Pd7Al3 (C2/m), (110) surface, 3.9 Å film | MEAM (force field) | surface energy: 1.5 J/m2
HfZr5AlAs2 (Amm2) | LAK | density of states within about 0.4 eV of the Fermi level: 0.373 states/eV per atom
tetragonal Pd12AgSn3 (P4/mmm), Sb_Sn (site 1 of 2), sublattice concentration 1/6 | optPBE-vdW (remark: doubtful: it includes the strain energy of another functional's geometry) | substitution energy: 0.4 eV
monoclinic MgV2O2F8 (C2/m), two-dimensional structure, layer count 3 | r²SCAN+D3(BJ) | electron affinity: 6.4 eV
trigonal Cd4Zn4S7Se (P3m1), Ga_Zn (site 3 of 4), sublattice concentration 1/12 | DFT-r2SCAN | lattice constant a: 4.008 Å | lattice constant c: 26.46 Å | mean distance from the doped site to its 4 nearest neighbours: 2.436 Å | change in volume per atom: 0.885 %
monoclinic Sr2AlGeP (P21/m) | DFT (LDA) (remark: doubtful: it includes the strain energy of another functional's geometry) | formation energy: -0.8 eV/atom
Zr2TiNbN4 (P4mm), (110) surface, 6.7 Å film | DFT-PBEsol | surface energy: 1.5 J/m2
hexagonal Ti4SnC2P (P-6m2), W_Ti (site 2 of 2), sublattice concentration 1/16 | TM | density of states within about 0.4 eV of the Fermi level: 0.379 states/eV per atom
(100) monoclinic Cu7Al3 surface (C2/m), film thickness 12.8 Å | r²SCAN+D4 | surface energy: 2.0 J/m2
tetragonal TiCuAl6 (P4/mmm), W_Ti, sublattice concentration 1/4 | SCAN | density of states within about 0.4 eV of the Fermi level: 0.500 states/eV per atom
(11-20) hexagonal Ta2WMoP4 surface (P-6m2), film thickness 8.1 Å | HISS | computed band gap: 0.0 eV
FeRhNi2 (I4/mmm) | DFT-HSE06 | magnetic moment: 1.4 μB/atom
(311) cubic Au3Cu surface (Pm-3m), film thickness 7.2 Å | DFT-HSE06 | density of states within about 0.2 eV of the Fermi level: 0.221 states/eV per atom
(10-10) hexagonal HfMoAs surface (P-62m), film thickness 18.3 Å | PET-OMat-S (machine-learned potential) | surface energy: 1.8 J/m2
trigonal CoPdSb2 (P-3m1) | PBEsol+DMFT | largest lasting moment of a d shell in the paramagnet: 0.200 μB | largest instantaneous moment of a d shell: 1.358 μB | mass enhancement of the quasiparticles: 1.277
orthorhombic YScN2 (Pmmm) | SCAN (remark: doubtful) | electron effective mass: 0.22 m_e
tetragonal Tl4InBr5 (I4/m) | DFT-PBEsol (remark: without LO-TO splitting) | highest zone-center phonon: 84 cm-1
monoclinic AlIn7Se8 (Cm) | PET-OMat-S (machine-learned potential) (remark: doubtful: it includes the strain energy of another functional's geometry) | formation energy: -0.5 eV/atom
triclinic Pt5PdTe4S8 (P1) | rev-vdW-DF2 | energy of mixing from Pt5PdS12 and Pt5PdTe12 in the C2/m structure: 38.38 meV/atom
monoclinic WHfTe2S2 (Cm) | rev-vdW-DF2 | density of states within about 0.4 eV of the Fermi level: 0.544 states/eV per atom
Ba2SrIn (I-4) | MS-B86bl | density of states within about 0.4 eV of the Fermi level: 1.263 states/eV per atom
(0001) trigonal RuCu2Al6 surface (P-3m1), film thickness 10.2 Å | DFT-PBEsol | surface energy: 1.4 J/m2
orthorhombic Sr2Ca2MgZn3 (Fmmm) | DFT-PBEsol | density of states within about 0.4 eV of the Fermi level: 0.762 states/eV per atom | energy of mixing from Sr4MgZn3 and Ca4MgZn3 in the I4/mmm structure: 10.81 meV/atom
trigonal HfZr2Co3 (P-3m1), Mn_Zr (site 1 of 3), sublattice concentration 1/12 | DFT-PBEsol | density of states within about 0.4 eV of the Fermi level: 0.970 states/eV per atom | spin polarisation near the Fermi level: -4.81 % | net spin moment of the cell: 14.56 μB | largest spin moment on one atom: 3.511 μB